(11-21) Ti₂Ge surface [P-62m] by DFT-r2SCAN -> r²SCAN adsorption energy of F -3.186 eV
Hf3GaC [Pm-3m], (100) surface, slab: large by DFT-r2SCAN -> r²SCAN adsorption energy of F -2.689 eV